Simulation summary

Crystal & Space group & System & Method & Average DOS within approximately ±0.2 eV of the Fermi level [states/eV per atom] & Energy relative to the unstrained structure [meV per atom] & Mean biaxial stress (tension positive) [GPa] \\
\hline
TiCoSi & P-62m & -4.5% biaxial strain in the (0001) plane & PBEsol & 0.542 & 60.27 & -17.95 \\